Compound & Space group & Case & Theory & E$_{form}$ [eV per atom] \\
\hline
Bi1 O5 Si1 Ti1 & Pna2$_{1}$ & no spin & r²SCAN+U+rVV10 & -2.61 \\